Simulation summary

- Au$_{2}$BiScO$_{4}$ (space group P$\bar{3}$m1, trigonal): r²SCAN computed smallest direct gap 2.244 eV
- ordered Sn$_{0.5}$Si$_{0.5}$O$_{2}$ (space group C2, monoclinic): PBE+D3 (remark: doubtful: it includes the strain energy of another functional's geometry) formation energy -2.01 eV/atom
- Sc2In2YN5 (space group Imm2): SevenNet-0 (machine-learned potential) formation energy -1.03 eV/atom
- WTiSi$_{2}$ (space group Pmm2, orthorhombic), +2% biaxial strain in the (001) plane: r²SCAN volume 14.8 Å³/atom